Simulation summary

Within r²SCAN+U, MnFe6In3GaTiO18 in Pc is found to have a K_0 of 188 GPa.

Within r²SCAN, CoAl2Si2 in C2/m is found to have a K_0 of 135 GPa.